DFT (PBEsol) run on CuAgCdGeSTe3 (space group P1) finished: atomic volume = 27.1 Å³ per atom
DFT (r2SCAN) run on Sr3CaFePtO8 (space group Amm2) finished: ρ_calc = 6.056 g/cc, mean nearest-neighbour (NN) spacing = 2.083 Å, unit cell dimension a = 5.526 Å, lattice parameter b = 5.483 Å, unit-cell edge length c = 12.34 Å, Sr–neighbour distance averaged over the 9 closest atoms = 2.673 Å